DFT (r2SCAN) predicts that N6 Nb3 Ta2 Ti1 (No. 156) has an electronic density of states near the Fermi level (within about 0.4 eV) of 0.282 states/eV per atom.
DFT (PBEsol) gives BaSc2SnO6 (R32) (at 12 GPa) a volume per atom of 12 Å³/atom.
PET-OMAD-S (machine-learned potential) gives Pt1 S8 Sn3 (No. 166) (+0.8% (0001) biaxial strain) a volume per atom of 23 Å³/atom.
HSE06@PBE predicts that As2 Ga3 P1 (No. 156) (sheared by +0.75% between the [0001] and [1-100] axes) has a calculated minimum direct energy gap of 1.278 eV.
rSCAN predicts that Mg2SnGeO6 (R3) (+1% biaxial strain in the (0001) plane) has a directional harmonic mean hole mass ⟨1/mh*⟩⁻¹ of 2.027 mₑ.
DFT (r2SCAN) gives As1 In3 P2 (No. 44) a volume per atom of 27 Å³/atom.
DFT (PBE) gives Ta3WC2N2 (Cm) (-2.4% biaxial strain in the (100) plane) a unit-cell edge length a of 12.65 Å, a lattice constant b of 2.899 Å, a cell length c of 5.025 Å, a density of 15.28 g/cm³, an avg. NN distance rNN of 2.195 Å and a minimum distance from C to its nearest neighbors of 2.179 Å.
DFT-LDA gives defect chalcopyrite CdGa2Se4 (No. 82) (-2% (001) biaxial strain) a directional harmonic mean hole mass ⟨1/mh*⟩⁻¹ of 0.273 mₑ.
DFT (PBE) predicts that In1 O4 Sc1 Zn1 (No. 160) (-1% (0001) biaxial strain) has a unit-cell edge length a of 3.403 Å, a cell length c of 27.07 Å, a density of 5.306 g/cm³, an avg. NN distance rNN of 2.048 Å, a minimum distance from Zn to its nearest neighbors of 1.997 Å and a longest Zn bond length in the first coordination shell of 2.052 Å.
DFT (PBEsol) predicts that Ni1 Pd1 Pt2 Si4 (No. 6) (-0.75% (001) biaxial strain) has a volume per atom of 14 Å³/atom.
DFT (PBEsol) predicts that pyrite-type CdS2 (uniaxial [111] strain of +1%) has a frequency of the lowest Γ-point optical mode (negative values denote imaginary frequencies) of 51.90 1/cm, an average electronic part of the relative permittivity of 8.049 and a polarization-averaged long-wavelength refractive index of 2.837.
AM05 gives Ba1 Bi1 Na1 O6 Zr1 (No. 216) a volume per atom of 14 Å³/atom.
DFT-LDA gives Pt1 S4 Ta1 (No. 10) (remark: doubtful: it includes the strain energy of another functional's geometry) a formation energy of -0.7 eV atom⁻¹.
MACE-MPA-0 (machine-learned potential) predicts that Al1 Bi1 Ni3 (No. 187) has a volume per atom of 16 Å³/atom.
MACE-MPA-0 (machine-learned potential) gives C1 Hf2 N1 (No. 166) (-0.5% (0001) biaxial strain) an E_strained − E_unstrained of 1.138 meV atom⁻¹ and an average in-plane stress (tensile positive) of -3.066 GPa.
PET-OMat-S (machine-learned potential) gives Cs2HfPCl (P-6m2) a frequency of the lowest Γ-point optical mode (negative values denote imaginary frequencies) of 19.69 1/cm.
WC predicts that a 2D form of Bi1 Cd1 Cl1 Se2 has an ionisation energy of 5.6 eV.
SevenNet-l3i5 (machine-learned potential) gives Al2S3 (R-3c) (+3% biaxial strain in the (0001) plane, other dimensions held) (remark: without LO-TO splitting) a highest phonon wavenumber at q = 0 (without LO–TO splitting) of 389 1/cm.
rSCAN predicts that a 2D form of S3 Se1 Sn1 Ta1 (under an in-plane biaxial strain of +1%) (remark: doubtful) has an E_vac − EF of 5.5 eV.
SevenNet-l3i5 (machine-learned potential) predicts that Hf3TiO8 (Pmm2) has a formation energy of -3.3 eV atom⁻¹.
DFT (PBE) gives Mg2 Pb1 S5 Sn2 (No. 139) a volume per atom of 23 Å³/atom.
DFT (r2SCAN) predicts that Bi1 O6 Ru1 Sr2 (No. 123) has an electronic density of states near the Fermi level (within about 0.2 eV) of 0.215 states/eV per atom, a DOS spin polarization near EF of -45.66 % and a largest on-site spin moment of 2.036 μB.
MACE-MPA-0+D3(BJ) (machine-learned potential) predicts that ordered Ga0.4In0.2Al0.4N (No. 160) has a frequency of the lowest Γ-point optical mode (negative values denote imaginary frequencies) of 89.73 1/cm.
PET-OMAD-S+D3(BJ) (machine-learned potential) predicts that Cl8 Sn1 Zr1 (No. 3) (remark: without LO-TO splitting) has a highest phonon wavenumber at q = 0 (without LO–TO splitting) of 398 1/cm.